Simulation summary

r²SCAN run on monoclinic NiNb in P21/m, #11 finished: S-wave velocity of the polycrystalline material = 2.777 km/s, θD from the mean sound velocity = 384.8 K
PET-OMat-S (machine-learned potential) run on monoclinic SnCdCu2SeSTe2 in Cm, #8 finished: S-wave velocity of the polycrystalline material = 1.858 km/s, θD from the mean sound velocity = 206.5 K